DFT results

According to GGA-PBEsol, hexagonal GaMn3 (0001) (P6_3/mmc, no. 194) (6.3 Å film) (remark: not the ground state; doubtful: the cells may be in different spin or electronic states, so their differences needn't come from the stated change) has a density of states within about 0.2 eV of the Fermi level of 1.085 states/eV per atom, a spin polarisation near the Fermi level of -43.46 % and a largest spin moment on one atom of 2.455 μB.

According to AM05, WAlN2 (P3m1) has a density of states within about 0.2 eV of the Fermi level of 0.666 states/eV per atom and a mean Fermi velocity of 2.461 10⁵ m/s.

At the GGA-PBE level, the (001) surface of AgAs2 (Pnnm) (11.3 Å film) shows a density of states within about 0.2 eV of the Fermi level of 0.332 states/eV per atom.

According to DFT-LDA, trigonal In3Ni2 (0001) (P-3m1, no. 164) (5.3 Å film) has a density of states within about 0.2 eV of the Fermi level of 0.685 states/eV per atom.

At the AM05 level, cubic SnLiMg (110) (F-43m, no. 216) (4.5 Å film) shows a density of states within about 0.2 eV of the Fermi level of 0.793 states/eV per atom.

At the GGA-PBEsol level, rhombohedral NiCoLa2 (11-20) (R3m, no. 160) (4.0 Å film) (remark: doubtful: the cell's symmetry or starting geometry may have kept it from a lower structure) shows a density of states within about 0.2 eV of the Fermi level of 1.242 states/eV per atom.

At the optB86b-vdW level, fcc hafnium (110) (9.4 Å film) shows a density of states within about 0.2 eV of the Fermi level of 1.313 states/eV per atom.

At the r²SCAN level, C49 hafnium disilicide (100) (Cmcm, no. 63) (7.3 Å film) shows a density of states within about 0.2 eV of the Fermi level of 0.609 states/eV per atom.

At the GGA-PBE level, silver (110) (11.7 Å film) shows a density of states within about 0.2 eV of the Fermi level of 0.335 states/eV per atom.

According to r²SCAN, hexagonal close-packed yttrium (10-11) (10.9 Å film) has a density of states within about 0.2 eV of the Fermi level of 2.007 states/eV per atom.

According to DFT-LDA, tetragonal Cr3GeN (100) (P-42_1m, no. 113) (5.3 Å film) (remark: doubtful: the average over energy may be far from the value at the Fermi level itself, and can even change the other way) has a density of states within about 0.2 eV of the Fermi level of 1.100 states/eV per atom.

According to BLYP, orthorhombic NiPdGeSi (100) (Pmn2_1, no. 31) (3.4 Å film) has a density of states within about 0.2 eV of the Fermi level of 0.558 states/eV per atom.

According to GGA-PBE, a slab model of the (110) surface of ordered Ta0.5Nb0.5Tc (about 9 Å thick, with Zr for the outermost Ta) has a density of states within about 0.2 eV of the Fermi level of 0.943 states/eV per atom.

According to rev-vdW-DF2, B27 titanium monosilicide (001) (5.0 Å film) has a density of states within about 0.2 eV of the Fermi level of 1.239 states/eV per atom.

At the r²SCAN level, monoclinic AgAuNb2Sc2 (010) (Cm, no. 8) (9.1 Å film) shows a density of states within about 0.2 eV of the Fermi level of 0.799 states/eV per atom.

According to PBE+D3(BJ), hexagonal indium bismuthide (P6_3/mmc, no. 194) has a density of states within about 0.2 eV of the Fermi level of 0.593 states/eV per atom.

According to DFT-LDA, monoclinic Ni2Fe3 (100) (C2/m, no. 12) (11.3 Å film) (remark: doubtful: the cells may differ in a second way, such as a distortion that only some of them made, so their differences needn't come from the stated change) has a density of states within about 0.2 eV of the Fermi level of 0.927 states/eV per atom, a spin polarisation near the Fermi level of -57.96 % and a largest spin moment on one atom of 2.725 μB.

According to GGA-PBEsol, hexagonal iron palladium (10-10) (P6_3/mmc, no. 194) (9.3 Å film) has a density of states within about 0.2 eV of the Fermi level of 0.804 states/eV per atom, a spin polarisation near the Fermi level of -62.34 % and a largest spin moment on one atom of 3.003 μB.

According to r²SCAN, the (11-20) surface of Ti2CN (R-3m) (7.5 Å film) has a density of states within about 0.2 eV of the Fermi level of 0.316 states/eV per atom.

At the DFT-LDA level, the (010) surface of WMo (Cmmm) (9.0 Å film) (remark: doubtful) shows a density of states within about 0.2 eV of the Fermi level of 0.890 states/eV per atom.

At the GGA-PBEsol level, H-phase Ti2CS shows a density of states within about 0.2 eV of the Fermi level of 0.236 states/eV per atom.

At the r²SCAN level, the (101) surface of C16 Zr2Ni (I4/mcm) (8.2 Å film) shows a density of states within about 0.2 eV of the Fermi level of 1.143 states/eV per atom.

At the WC level, orthorhombic Sn4Pd (110) (Ccce, no. 68) (11.2 Å film) shows a density of states within about 0.2 eV of the Fermi level of 0.395 states/eV per atom.

According to DFT-LDA, orthorhombic Al2Ni (001) (Immm, no. 71) (4.0 Å film) has a density of states within about 0.2 eV of the Fermi level of 0.754 states/eV per atom.